DFT results

At the r2SCAN+D3(BJ)-ATM level, the zirconium titanium molybdenum carbide Zr3TiMoC5 (Cm) shows a D(E) averaged from about 0.4 eV below to about 0.4 eV above E_F of 0.227 states/eV per atom. At the r²SCAN level, WCo2Pt (P4/mmm) shows a cell length a of 3.790 Å, a unit cell dimension c of 3.530 Å, a ρ of 16.27 g/cc, an average nearest-neighbor distance ⟨d_NN⟩ of 2.590 Å and a mean Pt–neighbor distance (12 nearest neighbors) of 2.620 Å. At the LDA level, the neutral Hg vacancy (site 1 of 2) in Cd2HgSeTe2 (P3m1) (vs. pure elements, 36 atoms/cell) (remark: doubtful: it includes the strain energy of another functional's geometry) shows a formation energy E_f of 2.07 eV. According to r²SCAN, the (11-20) facet of calcium tin telluride Ca2SnTe3 (P-3m1) (8.9-Å-thick slab) has a calculated direct gap E_g,dir of 1.781 eV. According to r2SCAN+SOC, the (010) facet of Sc-Zr-Au compound ScZr2Au6 (C2/m) (7.7-Å-thick slab) has a D(E) averaged from about 0.2 eV below to about 0.2 eV above E_F of 0.511 states/eV per atom. According to HSEsol+SOC, the (11-20) facet of Ba-Rh-Cu compound BaRhCu2 (R3m) (8.6-Å-thick slab) has a D(E) averaged from about 0.2 eV below to about 0.2 eV above E_F of 0.372 states/eV per atom. At the r²SCAN level, an I dopant on a Se site in Be2SeTe (I-42d) (1 out of 16) (remark: doubtful) shows a substitution energy E_sub of 2.99 eV. According to LDA, Ba4AsBr5 (100) (Immm) (4.9-Å-thick slab) has an electron affinity χ of 1.53 eV. At the r²SCAN level, Mg12PtIn3 (P4/mmm) shows a D(E) averaged from about 0.4 eV below to about 0.4 eV above E_F of 0.390 states/eV per atom. According to PET-MAD-S 1.6 (machine-learned potential), an In dopant on an Al site in Sc-Co-Al-Sn compound Sc3CoAl3Sn2 (P31m) (1 out of 9) has a substitution energy E_sub of 0.55 eV. At the HSE level, a Cd dopant on a Cu site in CZSiS (Pmn2_1) (1 out of 8) shows a calculated largest E_g near the Fermi energy of 2.253 eV and a calculated gap between the highest occupied and lowest unoccupied levels of 0.000 eV. In experiments on undoped Cu2ZnSiS4 (orthorhombic, wurtzite-derived, Pmn21), the band gap is 3.25 eV. At the SOGGA level, the (11-20) facet of titanium platinum nickel germanide Ti3Pt2NiGe3 (P3m1) (8.2-Å-thick slab) (remark: doubtful: it includes the strain energy of another functional's geometry) shows a surface energy of 2.26 J m⁻². According to GGA-PBEsol, a Ni dopant on a Cu site in Pd-Au-Cu compound Pd5AuCu2 (I4/mmm) (1 out of 8) has a substitution energy E_sub of 0.40 eV. According to GGA-PBEsol, a P dopant on a Te site (site 3 of 3) in zirconium telluride Zr5Te6 (P-3m1) (1 out of 18) has a D(E) averaged from about 0.4 eV below to about 0.4 eV above E_F of 0.584 states/eV per atom. At the SevenNet-l3i5 (machine-learned potential) level, the (110) facet of Mg-Ti-Au compound MgTiAu4 (P4/mmm) (7.2-Å-thick slab) shows a surface energy of 0.60 J m⁻². At the r²SCAN level, a neutral Ga-on-B antisite in a sheet of GaBNP (vs. pure elements, 32 atoms/cell) (remark: doubtful: it includes the strain energy of another functional's geometry) shows a formation energy E_f of 1.48 eV. At the GGA-PBEsol level, a W dopant on a Hf site in cotunnite hafnium(IV) oxide (Pnma) (1 out of 8) shows a cell spin magnetic moment of 2 Bohr magnetons and a largest single-site spin moment (m_max) of 0.935 Bohr magnetons. According to HSE, a neutral Ti-on-Al antisite (site 1 of 3) in Ti-Ta-Al compound Ti4TaAl5 (P2/m) (vs. pure elements, 30 atoms/cell) (remark: doubtful: it includes the strain energy of another functional's geometry) has a formation energy E_f of 1.13 eV. According to GGA-PBEsol, Lu6In2S11O (P1) has a direction-averaged hole mass m_h (harmonic mean) of 1.804 m_0 and an E_mix (ref. Lu3InO6 and Lu3InS6, both R-3) of 30.99 meV atom⁻¹. According to HSE, the (100) facet of potassium cadmium arsenide KCdAs (P4/nmm) (4.5-Å-thick slab) has an average nearest-neighbor distance ⟨d_NN⟩ of 2.825 Å, a slab thickness between the outermost nuclei of 3.177 Å and a minimum atomic pair distance r_min of 2.650 Å. At the HSE12s level, the (001) facet of Ba-Sr-Pd compound BaSr2Pd (Cmcm) (10.4-Å-thick slab) (remark: doubtful: it includes the strain energy of another functional's geometry) shows a surface energy of 0.33 J m⁻². At the GGA-PBEsol level, the (010) surface of CdZn4Te5 (Cm) (4.3 Å film) shows an ionization potential (IP) of 5.36 eV. According to HSE12s, Cs2Cu2SSe (010) (Amm2) (8.0-Å-thick slab) has an ionization potential (IP) of 3.60 eV. At the r²SCAN level, Mn substituting for Mo in Ta3Mo2 (I4/mmm) (1 in 10) shows a substitution energy E_sub of 0.41 eV.